Within HSE06, Y₃As₂Bi in P3̄m1, No. 164 (biaxially strained by -0.8% in the (0001) plane) is found to have a V/N of 26.4 A^3/atom.